| Formula | Space group | Functional | Remark | Result |
|---|---|---|---|---|
| orthorhombic Sr₂BiAlS₅ | Cmc2₁, no. 36 | DFT (r2SCAN) | signs depend on the cell's orientation | second-harmonic generation coefficient d32 5.66 pm/V; second-harmonic generation coefficient d33 2.40 pm/V; second-harmonic generation coefficient d31 -0.16 pm/V |
| trigonal LaInTeO₆ | P312, no. 149 | DFT (r2SCAN) | signs depend on the cell's orientation | second-harmonic generation coefficient d22 -0.77 pm/V |
| Ca4Al2(CO3)(OH)12·5H2O | P1 | DFT (r2SCAN) | signs depend on the cell's orientation | second-harmonic generation coefficient d11 0.42 pm/V; second-harmonic generation coefficient d13 -0.25 pm/V; second-harmonic generation coefficient d16 0.18 pm/V; second-harmonic generation coefficient d23 -0.08 pm/V; second-harmonic generation coefficient d14 0.07 pm/V; second-harmonic generation coefficient d31 -0.05 pm/V |
| monoclinic Mg₂TeSe | Cm, no. 8 | DFT (r2SCAN) | signs depend on the cell's orientation | second-harmonic generation coefficient d11 6.48 pm/V; second-harmonic generation coefficient d32 -5.60 pm/V; second-harmonic generation coefficient d13 -3.77 pm/V; second-harmonic generation coefficient d33 2.99 pm/V; second-harmonic generation coefficient d12 -2.65 pm/V; second-harmonic generation coefficient d31 2.58 pm/V |
| Bi4Ti3O12 | Pc | DFT (r2SCAN) | signs depend on the cell's orientation | second-harmonic generation coefficient d33 15.7 pm/V; second-harmonic generation coefficient d31 3.03 pm/V; second-harmonic generation coefficient d13 -1.26 pm/V; second-harmonic generation coefficient d11 -1.26 pm/V; second-harmonic generation coefficient d12 0.85 pm/V; second-harmonic generation coefficient d32 0.20 pm/V |
| Tl3NbS4 | I-43m | DFT (r2SCAN) | signs depend on the cell's orientation | second-harmonic generation coefficient d14 12.0 pm/V |
| orthorhombic Ag₂BiAlS₄ | Pmn2₁, no. 31 | DFT (r2SCAN) | signs depend on the cell's orientation | second-harmonic generation coefficient d33 26.4 pm/V; second-harmonic generation coefficient d31 -22.7 pm/V; second-harmonic generation coefficient d32 -11.2 pm/V |
| tetragonal PZT 75/25 (Pb₄Zr₃TiO₁₂) | I4mm, no. 107 | DFT (r2SCAN) | signs depend on the cell's orientation | second-harmonic generation coefficient d31 8.51 pm/V; second-harmonic generation coefficient d33 0.81 pm/V |
| Ca2BiSbO6 | R3 | DFT (r2SCAN) | signs depend on the cell's orientation | second-harmonic generation coefficient d33 -5.81 pm/V; second-harmonic generation coefficient d31 -2.25 pm/V; second-harmonic generation coefficient d22 1.07 pm/V; second-harmonic generation coefficient d11 0.80 pm/V |
| In2SeS | P3m1 | DFT (r2SCAN) | signs depend on the cell's orientation | second-harmonic generation coefficient d33 99.2 pm/V; second-harmonic generation coefficient d22 -30.4 pm/V; second-harmonic generation coefficient d31 -18.9 pm/V |
| rhombohedral ZnInPS | R3m, no. 160 | DFT (r2SCAN) | signs depend on the cell's orientation | second-harmonic generation coefficient d33 46.3 pm/V; second-harmonic generation coefficient d22 -18.7 pm/V; second-harmonic generation coefficient d31 -8.84 pm/V |
| monoclinic CdBeTe₂ | Cm, no. 8 | DFT (r2SCAN) | signs depend on the cell's orientation | second-harmonic generation coefficient d11 30.8 pm/V; second-harmonic generation coefficient d32 -22.6 pm/V; second-harmonic generation coefficient d13 -22.0 pm/V; second-harmonic generation coefficient d33 21.2 pm/V; second-harmonic generation coefficient d31 14.5 pm/V; second-harmonic generation coefficient d12 -12.3 pm/V |